TiNbZn6 in P4/mmm, #123 by DFT-r2SCAN => lattice parameter a 3.892 Å, length of lattice vector c 7.770 Å, theoretical density 7.519 g/cm^3, average nearest-neighbor distance ⟨d_NN⟩ 2.742 Å, average bond length from Ti to its 12 closest atoms 2.743 Å